Simulation summary

DFT-r2SCAN predicts that SrRuPdAs2 (I-4m2) has a volume-normalized absorption cross section of a small nanosphere in water (400–700 nm) of 20 μm²/μm³ and a volume-normalized absorption cross section of a small nanosphere in water (700–1350 nm) of 9.1 μm²/μm³.

DFT-r2SCAN predicts that CaYNi4P4 (P4/mmm, #123) has a minimum nickel–phosphorus bond distance d_min of 2.26 Å, a minimum yttrium–phosphorus bond distance d_min of 2.97 Å and a minimum calcium–phosphorus bond distance d_min of 2.98 Å.

DFT-r2SCAN gives CuAg2Zn9 (P-1, #2) a n(Cu 3d) per atom summed over filled states of 9.8, an occupied Cu 3d band center relative to the Fermi level of -3.43 eV, a n(Ag 4d) per atom summed over filled states of 9.9, an occupied Ag 4d band center relative to the Fermi level of -5.41 eV, a n(Zn 3d) per atom summed over filled states of 10 and an occupied Zn 3d band center relative to the Fermi level of -7.86 eV.

DFT-HSE06 predicts that K5LaO4 (Immm, #71) has a calculated energy band gap of 2.88 eV.